| Crystal | Symmetry | Case | Theory | Remark | Result | observed |
|---|---|---|---|---|---|---|
| Cd4Pb2Se3Te3 | #8 | - | r2SCAN-L | - | harmonic mean of the directional hole effective masses 0.790 mₑ | - |
| Pd | Fm-3m | - | AM05 | - | density of states within about 0.2 eV of the Fermi energy 2.222 states/eV per atom; average electron speed at the Fermi level 2.984 10⁵ m/s | - |
| L10 NiFe | P4/mmm | +2.25% shear strain between [001] and [100] | r2SCAN | - | magnetization M 1.76 μB/atom | unstrained Fe0.5Ni0.5 (alloy, Fm-3m): saturation moment per atom = 1.56 μB (single crystal, 300 K, disordered, volume magnetization) |
| FeMn4Ta5 | #123 | - | PBEsol | - | density of states within about 0.2 eV of the Fermi energy 0.406 states/eV per atom; spin polarization ratio near the Fermi energy 38.94 %; Voigt–Reuss–Hill shear modulus 106.8 GPa; aggregate Young's modulus Y (VRH) 281.2 GPa; elastic tensor component C11 470.0 GPa; elastic tensor component C12 145.9 GPa | - |
| NiPtCoSi3 | #25 | +0.5% biaxial strain in the (100) plane | r2SCAN | - | density of states within about 0.2 eV of the Fermi energy 0.518 states/eV per atom; elastic strain energy 0.148 meV atom⁻¹; average in-plane stress (σxx + σyy)/2 (tensile > 0) 0.416 GPa | - |
| γ-Si3N4 | - | - | HSE06+BSE | - | index of refraction at 589 nm (excitons included) 2.263 | Si3N4 (amorphous): refractive index = 2 (transparent range) |
| NiRu7 | #47 | - | MACE-MPA-0 (machine-learned potential) | - | mean atomic volume 13.7 Å³ per atom | - |
| SnNi5Mg | #123 | on the lattice of MgPd5Sn | PBEsol | - | bulk modulus B0 38 GPa | - |
| Al5Cu4Mn | #123 | - | SevenNet-0 (machine-learned potential) | - | heat of formation -0.22 eV atom⁻¹ | - |
| Ge3SiC4 | #187 | - | rev-vdW-DF2 | - | heat of formation 0.70 eV atom⁻¹ | - |
| Tl4CdHgSi2Se8 | P-42m | on the lattice of Tl4CdHgSi2Te8 | PBEsol | doubtful | optical constant k at λ = 589 nm 0.906 | - |
| Ta5VCoSb | Pmm2 | - | r2SCAN | - | mean atomic volume 16.9 Å³ per atom | - |
| Ag6NiCo | #65 | - | HSE06 | doubtful: it includes the strain energy of another functional's geometry | heat of formation 0.16 eV atom⁻¹ | - |
| GaMnAg2Se4 | #5 | - | TM | - | magnetization M 0.50 μB/atom | - |
| Zn3CuPt4 | #139 | -1.5% biaxial strain in the (110) plane | r2SCAN | - | perpendicular strain ε⊥ along the (110) normal 1.476 % | - |
| Ti6CoPt | I4/mmm | +2% biaxial strain in the (001) plane, other dimensions held | r2SCAN | doubtful: the average over energy may be far from the value at the Fermi level itself, and can even change the other way | density of states within about 0.2 eV of the Fermi energy 1.224 states/eV per atom | - |
| ZrHf3O8 | #115 | -3% biaxial strain in the (110) plane | optB88-vdW | - | mean atomic volume 10.8 Å³ per atom | - |
| VTi3O8 | #71 | +1.5% biaxial strain in the (100) plane | r2SCAN | - | magnetization M 0.08 μB/atom | - |
| BaLiP | P63/mmc | - | HSE06 | doubtful: it includes the strain energy of another functional's geometry | heat of formation -1.04 eV atom⁻¹ | - |
| FeV7 | #139 | - | PBEsol | without LO-TO splitting | maximum zone-center phonon frequency (no LO-TO splitting) 310 cm⁻¹ | - |
| Tl3Al9N2 | #164 | - | SevenNet-l3i5 (machine-learned potential) | - | lowest Γ-point phonon frequency excluding acoustic modes (imaginary reported as negative) -171.4 cm⁻¹ | - |
| Bi2Ba6K3SbO3 | #12 | - | r2SCAN | - | heat of formation -1.70 eV atom⁻¹ | - |
| MnCd3S3Se | #38 | +2% biaxial strain in the (001) plane, other dimensions held | MACE-MPA-0 (machine-learned potential) | - | elastic strain energy 6.190 meV atom⁻¹; average in-plane stress (σxx + σyy)/2 (tensile > 0) 1.827 GPa | - |
| MnLaSiN | #129 | - | LDA | - | elastic tensor component C13 107.7 GPa; elastic tensor component C33 312.0 GPa; elastic tensor component C44 68.85 GPa; highest spin moment of any atom 1.278 μ_B; magnetocrystalline anisotropy energy (MAE, easy axis positive) 0.018 meV atom⁻¹; volumetric magnetocrystalline anisotropy Kmc (positive for easy axis, negative for easy plane) 0.189 MJ/m³ | - |